[DFT (r2SCAN)] Pd2PtCu5 (I4/mmm) (remark: metallic, and in good metals electrons carry most of the heat): Pugh's ratio B/G = 3.39, longitudinal speed of sound = 4.65 km/s, S-wave velocity VS = 2.14 km/s, average speed of sound = 2.41 km/s, Debye temperature = 306 K, minimum lattice thermal conductivity κ_min = 0.90 W/mK
[DFT (r2SCAN)] Ca2Ir4GeSi3 (P-4m2) (remark: metallic, and in good metals electrons carry most of the heat): Pugh's ratio B/G = 3.17, longitudinal speed of sound = 4.85 km/s, S-wave velocity VS = 2.29 km/s, average speed of sound = 2.57 km/s, Debye temperature = 298 K, minimum lattice thermal conductivity κ_min = 0.79 W/mK
[DFT (r2SCAN)] LaMgAl4 (P6/mmm) (remark: metallic, and in good metals electrons carry most of the heat): Pugh's ratio B/G = 1.67, longitudinal speed of sound = 5.85 km/s, S-wave velocity VS = 3.38 km/s, average speed of sound = 3.75 km/s, Debye temperature = 403 K, minimum lattice thermal conductivity κ_min = 0.91 W/mK
[DFT (r2SCAN)] Ca3Ir(CN)3 (P63/m): Pugh's ratio B/G = 2.99, longitudinal speed of sound = 5.12 km/s, S-wave velocity VS = 2.46 km/s, average speed of sound = 2.77 km/s, Debye temperature = 326 K, minimum lattice thermal conductivity κ_min = 0.88 W/mK
[r²SCAN+rVV10] BaSrMnS3 (Pnma): Pugh's ratio B/G = 1.79, longitudinal speed of sound = 4.52 km/s, S-wave velocity VS = 2.56 km/s, average speed of sound = 2.84 km/s, Debye temperature = 289 K, minimum lattice thermal conductivity κ_min = 0.62 W/mK
[DFT (r2SCAN)] Sc2O2Se (P-3m1): Pugh's ratio B/G = 1.79, longitudinal speed of sound = 7.17 km/s, S-wave velocity VS = 4.06 km/s, average speed of sound = 4.51 km/s, Debye temperature = 553 K, minimum lattice thermal conductivity κ_min = 1.4 W/mK
[DFT (r2SCAN)] Mg2Zr3PdPt2Al (Amm2) (remark: metallic, and in good metals electrons carry most of the heat): Pugh's ratio B/G = 2.76, longitudinal speed of sound = 4.77 km/s, S-wave velocity VS = 2.36 km/s, average speed of sound = 2.65 km/s, Debye temperature = 298 K, minimum lattice thermal conductivity κ_min = 0.75 W/mK
[r²SCAN+rVV10] Hg2TeBr3 (P2_1/c): Pugh's ratio B/G = 2.54, longitudinal speed of sound = 2.16 km/s, S-wave velocity VS = 1.10 km/s, average speed of sound = 1.23 km/s, Debye temperature = 117 K, minimum lattice thermal conductivity κ_min = 0.25 W/mK
[r²SCAN+rVV10] C22H26N4O4 (P-1): Pugh's ratio B/G = 2.07, longitudinal speed of sound = 4.22 km/s, S-wave velocity VS = 2.29 km/s, average speed of sound = 2.55 km/s, Debye temperature = 369 K, minimum lattice thermal conductivity κ_min = 1.2 W/mK
[DFT (r2SCAN)] Sc3PdAl3Sn2 (P-62m) (remark: metallic, and in good metals electrons carry most of the heat): Pugh's ratio B/G = 1.77, longitudinal speed of sound = 5.55 km/s, S-wave velocity VS = 3.15 km/s, average speed of sound = 3.50 km/s, Debye temperature = 387 K, minimum lattice thermal conductivity κ_min = 0.91 W/mK
[DFT (r2SCAN)] La2YAg2 (P4/mbm) (remark: metallic, and in good metals electrons carry most of the heat): Pugh's ratio B/G = 4.18, longitudinal speed of sound = 3.19 km/s, S-wave velocity VS = 1.36 km/s, average speed of sound = 1.54 km/s, Debye temperature = 149 K, minimum lattice thermal conductivity κ_min = 0.35 W/mK
[DFT (r2SCAN)] Ba7Pd4Pt (Cm) (remark: metallic, and in good metals electrons carry most of the heat): Pugh's ratio B/G = 2.48, longitudinal speed of sound = 2.58 km/s, S-wave velocity VS = 1.32 km/s, average speed of sound = 1.48 km/s, Debye temperature = 133 K, minimum lattice thermal conductivity κ_min = 0.26 W/mK
[r²SCAN+rVV10] BaAl2Se4 (P4/nbm): Pugh's ratio B/G = 1.70, longitudinal speed of sound = 3.75 km/s, S-wave velocity VS = 2.15 km/s, average speed of sound = 2.39 km/s, Debye temperature = 233 K, minimum lattice thermal conductivity κ_min = 0.48 W/mK
[DFT (r2SCAN)] MgPd3Au2 (Cmmm) (remark: metallic, and in good metals electrons carry most of the heat): Pugh's ratio B/G = 3.23, longitudinal speed of sound = 4.04 km/s, S-wave velocity VS = 1.89 km/s, average speed of sound = 2.13 km/s, Debye temperature = 252 K, minimum lattice thermal conductivity κ_min = 0.69 W/mK
[r²SCAN+rVV10] Y2Se (P-3m1) (remark: metallic, and in good metals electrons carry most of the heat): Pugh's ratio B/G = 1.62, longitudinal speed of sound = 4.71 km/s, S-wave velocity VS = 2.74 km/s, average speed of sound = 3.04 km/s, Debye temperature = 299 K, minimum lattice thermal conductivity κ_min = 0.62 W/mK
[DFT (r2SCAN)] MgRh4Zn3 (R-3m) (remark: metallic, and in good metals electrons carry most of the heat): Pugh's ratio B/G = 2.26, longitudinal speed of sound = 5.38 km/s, S-wave velocity VS = 2.84 km/s, average speed of sound = 3.17 km/s, Debye temperature = 396 K, minimum lattice thermal conductivity κ_min = 1.1 W/mK